According to r²SCAN, Ba3Li2ZnCd3Ga6 (C2) has an average distance between Zn and its 5 nearest neighbours of 2.711 Å and an average distance between Li and its 5 nearest neighbours of 2.773 Å.

At the HSE06 level, ZnGe2O5 (C2/c) shows an average distance between Zn and its 5 nearest neighbours of 2.062 Å.

According to r²SCAN, La2Zn3Ag5 (C2) has an average distance between Zn and its 5 nearest neighbours of 2.648 Å and an average distance between Ag and its 5 nearest neighbours of 2.694 Å.